| Formula | Space group | System | Functional | Remark | Result |
|---|---|---|---|---|---|
| GaP | - | O<sub>P</sub>–O<sub>P</sub> center, charge -2, C1 symmetry, local vibrational mode: the 2nd highest of 5, shared by the defect's O and O | r²SCAN | the cell may be too small | isotope shift of the harmonic wavenumber (¹⁸O in place of ¹⁶O at both of the defect's O) -26.6 cm-1 |
| zircon (ZrSiO<sub>4</sub>) | - | Al<sub>Si</sub>–N<sub>O</sub> center, charge +3, C1 symmetry, local vibrational mode: the only one, mainly a stretch of O-N | r²SCAN | its lab check passed, but had no case like this | isotope shift of the harmonic wavenumber (¹⁵N in place of ¹⁴N at the defect's N) -32.9 cm-1; isotope shift of the harmonic wavenumber (¹⁸O in place of ¹⁶O at an O 1.16 Å from the defect's N) -46.7 cm-1 |
| monoclinic ZrO<sub>2</sub> | P2<sub>1</sub>/c | Si<sub>Zr</sub>–F<sub>i</sub> center, charge -1, C1 symmetry, local vibrational mode: the highest of 4, shared by the defect's Si and F | r²SCAN | its lab check passed, but had no case like this | isotope shift of the harmonic wavenumber (³⁰Si in place of ²⁸Si at the defect's Si) -16.2 cm-1; isotope shift of the harmonic wavenumber (¹⁸O in place of ¹⁶O at an O 1.60 Å from the defect's Si) -7.7 cm-1 |
| CuAu-type In<sub>0.5</sub>Ga<sub>0.5</sub>As | - | Zn<sub>Ga</sub>–H<sub>i</sub> center, In and Ga in alternate (001) planes (the real alloy is mostly random), charge 0, Cs symmetry, local vibrational mode: the highest of 3, mainly a stretch of As-H | r²SCAN | - | isotope shift of the harmonic wavenumber (D in place of the defect's H) -607.3 cm-1; harmonic H/D wavenumber ratio (D in place of the defect's H) 1.406 |
| c-In<sub>2</sub>O<sub>3</sub> | - | Mg<sub>In</sub>–N<sub>O</sub> center, charge +1, C1 symmetry, local vibrational mode: the highest of 2, mainly a stretch of O-N | r²SCAN | its lab check passed, but had no case like this | isotope shift of the harmonic wavenumber (¹⁵N in place of ¹⁴N at the defect's N) -18.8 cm-1; isotope shift of the harmonic wavenumber (¹⁸O in place of ¹⁶O at an O 1.38 Å from the defect's N) -24.8 cm-1 |
| quartz-type GeO<sub>2</sub> | - | V<sub>O</sub>–H<sub>i</sub> center, charge +1, C1 symmetry, local vibrational mode: the 2nd highest of 4, a bend or wag of H across its bond to O | r²SCAN | - | isotope shift of the harmonic wavenumber (¹⁸O in place of ¹⁶O at an O 1.00 Å from the defect's H) -4.9 cm-1 |
| InP | - | Mg<sub>In</sub>–Si<sub>In</sub> center, charge 0, Cs symmetry, local vibrational mode: the 4th highest of 12 found about its light atoms | r²SCAN | further local modes may be missing | isotope shift of the harmonic wavenumber (²⁶Mg in place of ²⁴Mg at the defect's Mg) -5.7 cm-1 |
| MgO | - | Ti<sub>Mg</sub>–H<sub>i</sub> center, charge +1, C3v symmetry, local vibrational mode: the 2nd highest of 2, 2-fold degenerate | r²SCAN | - | isotope shift of the harmonic wavenumber (D in place of the defect's H) -410.0 cm-1; harmonic H/D wavenumber ratio (D in place of the defect's H) 1.382 |
| hexagonal La<sub>2</sub>O<sub>3</sub> | P-3m1 | Ge<sub>La</sub>–N<sub>O</sub> center, charge 0, at a 4-fold site of O, C1 but nearly Cs symmetry, local vibrational mode: the highest of 2 found about its light atoms, mainly a stretch of Ge-N | r²SCAN | its lab check passed, but had no case like this | isotope shift of the harmonic wavenumber (¹⁵N in place of ¹⁴N at the defect's N) -22.0 cm-1 |
| tungstenite (WS<sub>2</sub>) | P6<sub>3</sub>/mmc | N<sub>S</sub>–V<sub>W</sub> center, 2H polytype, at the measured lattice, charge 0, Cs symmetry, local vibrational mode: the highest of 2 | r²SCAN | - | isotope shift of the harmonic wavenumber (¹⁵N in place of ¹⁴N at the defect's N) -18.2 cm-1; isotope shift of the harmonic wavenumber (³⁴S in place of ³²S at an S 1.81 Å from the defect's N) -3.3 cm-1 |
| CdTe | - | P<sub>Te</sub>–H<sub>i</sub> center, charge 0, C3v symmetry, local vibrational mode: the 2nd highest of 4, a bend or wag of H across its bond to P, 2-fold degenerate | r²SCAN | the structure may be metastable in r2SCAN | isotope shift of the harmonic wavenumber (D in place of the defect's H) -125.3 cm-1; harmonic H/D wavenumber ratio (D in place of the defect's H) 1.336 |
| sapphire (Al<sub>2</sub>O<sub>3</sub>) | - | O<sub>i</sub>–O<sub>i</sub> center, charge +2, C1 symmetry, local vibrational mode: the 2nd highest of 2, mainly a stretch of O-O | r²SCAN | its lab check passed, but had no case like this | isotope shift of the harmonic wavenumber (¹⁸O in place of ¹⁶O at both of the defect's O) -30.7 cm-1; isotope shift of the harmonic wavenumber (¹⁸O in place of ¹⁶O at an O 1.38 Å from the defect's O) -28.8 cm-1 |
| wurtzite GaN | P63mc | interstitial N next to interstitial N, charge +1, C1 symmetry, local vibrational mode: the 2nd highest of 7, shared by the defect's N and N | r²SCAN | - | isotope shift of the harmonic wavenumber (¹⁵N in place of ¹⁴N at both of the defect's N) -32.3 cm-1; isotope shift of the harmonic wavenumber (¹⁵N in place of ¹⁴N at an N 1.40 Å from the defect's N) -7.0 cm-1 |
| 4H-SiC | - | B<sub>Si</sub>–Ga<sub>Si</sub> center, 4H polytype, charge -1, C1 symmetry, local vibrational mode: the 2nd highest of 3, in a phonon gap | r²SCAN | its lab check passed, but had no case like this | isotope shift of the harmonic wavenumber (¹⁰B in place of ¹¹B at the defect's B) 5.6 cm-1 |
| ferroelectric orthorhombic HfO<sub>2</sub> | - | C<sub>O</sub>–La<sub>Hf</sub> center, charge +1, at a 4-fold site of O, C1 symmetry, local vibrational mode: the only one | r²SCAN | its lab check passed, but had no case like this | isotope shift of the harmonic wavenumber (¹³C in place of ¹²C at the defect's C) -21.9 cm-1 |